DFT results

When monoclinic Pt3Hf2SSe9 (Cm, monoclinic) is calculated with r2SCAN+D3(BJ), the reciprocal of the direction-averaged inverse hole effective mass is 0.856 m0.
When tetragonal Al4GaAs4Sb (I-4m2, tetragonal) is calculated with GGA-PBEsol, the reciprocal of the direction-averaged inverse hole effective mass is 0.190 m0, the Voigt–Reuss–Hill shear modulus is 37.03 GPa, the polycrystalline Young's modulus (Hill) is 93.81 GPa, the elastic stiffness c11 is 124.1 GPa and the elastic stiffness c12 is 27.26 GPa.
When rhombohedral Hf3S5Se (R3, rhombohedral) is calculated with r2SCAN+rVV10, the reciprocal of the direction-averaged inverse hole effective mass is 0.745 m0.
When alpha-Mg2C3 (-2% biaxial strain in the (001) plane) is calculated with rSCAN, the reciprocal of the direction-averaged inverse hole effective mass is 1.287 m0, the energy relative to the unstrained structure is 6.930 meV atom⁻¹ and the mean in-plane stress σ∥ (positive = tensile) is -4.195 GPa.